NbMo (space group Pm-3m); r²SCAN; R(58.4 nm) from TDDFT 28.7 %; R(30.4 nm) from TDDFT 6.39 %; absorption length at 58.4 nm (TDDFT) 7.6 nm; absorption length at 30.4 nm (TDDFT) 4.9 nm